rev-vdW-DF2 predicts that SbBPAs (R3m) has a DOS within ~0.2 eV of E_F of 0.237 states/eV per atom and an average Fermi velocity of 12.44 10⁵ m/s. AM05 gives CrV2ZnN (P4/mmm, no. 123) a DOS within ~0.2 eV of E_F of 1.212 states/eV per atom and a spin polarization around the Fermi energy of -3.99 %. DFT (r2SCAN) gives BaRu3Ni2 (P6/mmm, no. 191) a DOS within ~0.2 eV of E_F of 1.499 states/eV per atom, a Hill shear modulus of 24.87 GPa, a polycrystalline Young's modulus (Hill) of 70.84 GPa, a C11 of 175.3 GPa, a C12 of 163.3 GPa and a C13 of 122.4 GPa. PBEsol+SOC predicts that Co7Cu (Fm-3m, no. 225) has a DOS within ~0.2 eV of E_F of 1.280 states/eV per atom, a largest single-site spin moment (m_max) of 1.634 μB and a magnitude of the largest atomic orbital magnetic moment of 0.077 μB.